We ran r2SCAN on a neutral vacancy on the carbon sublattice (V_C) in Hf₄Al₃C₆ in P6₃/mmc (under carbon-rich conditions) and found that its E_form is 1.97 eV.